Calculated properties

Q: What does r2SCAN give for the (11-20) surface of NbPtGe (space group P-6m2) (8.6 Å film)?
A: The work function φ is 4.69 eV.

Task: estimate the PBEsol result for the (11-20) surface of CoAu3Al6 (space group P3m1) (4.2 Å film).
Answer: work function φ 4.60 eV

Q: What does HSE06 give for the (100) surface of Hf2PdCu2 (space group P4/mbm) (13.6 Å film)?
A: The work function φ is 3.68 eV.

Q: What does r²SCAN+SOC give for SrCa<sub>3</sub>Rh (001) (space group P-1, #2) (7.0 Å thick film)?
A: The work function φ is 2.61 eV.

Task: estimate the r2SCAN result for AuSnBi (110) (space group F-43m, #216) (4.8 Å thick film).
Answer: work function φ 4.25 eV

Q: What does HSE06 give for Mg<sub>3</sub>PtAl<sub>3</sub>Ge<sub>2</sub> (10-10) (space group P-62m, #189) (5.8 Å thick film) (remark: doubtful)?
A: The work function φ is 4.20 eV.

Task: estimate the r2SCAN result for the (0001) surface of Ru2Co (space group P-3m1) (6.3 Å film) (remark: doubtful).
Answer: work function φ 5.25 eV

Task: estimate the r²SCAN+SOC result for Y<sub>5</sub>PdAl<sub>4</sub> (110) (space group P4/mmm, #123) (7.5 Å thick film).
Answer: work function φ 3.65 eV

Q: What does TM give for SrMg<sub>2</sub>Zn<sub>2</sub> (100) (space group I4/mmm, #139) (13.3 Å thick film)?
A: The work function φ is 3.38 eV.

Q: What does LDA give for RhIn<sub>2</sub> (111) (space group Fm-3m, #225) (10.9 Å thick film)?
A: The work function φ is 4.36 eV.

Q: What does HSE06 give for a (110) film of Ta<sub>8</sub>Rh (≈14-Å-thick layer)?
A: The work function φ is 4.94 eV.

Task: estimate the PBEsol result for a (110) film of RuB2 (about 7 Å thick, with C for the outermost B).
Answer: work function φ 5.47 eV